Computed values

With r2SCAN, we obtain for the Σ99 (771)[1-10] symmetric tilt grain boundary in fcc Cu (pulled along its normal at 0 K with the lateral lattice held, 66-site bicrystal 2.5 Å across at its narrowest with boundaries 12 Å apart, 450 eV cutoff, strain counted from the clean bicrystal's length, tension positive) (remark: a lower structure of the boundary exists) a normal stress σ at a strain of 0% of 0.4 GPa, a normal stress σ at a strain of 3% of 5.9 GPa and a normal stress σ at a strain of 6% of 9.7 GPa.